According to r²SCAN on HSE06 geometries, Sc_Zr in monoclinic ZrO2 (charge 0, spin 1/2, about C1 symmetry, nucleus: Sc with 7 O at 2.06 to 2.35 Å, part of the defect, 2.2 Å from the atom with the most spin) (remark: not checked against measurements; a lower, rearranged state exists) has a C_Q(⁴⁵Sc) of -12.3 MHz.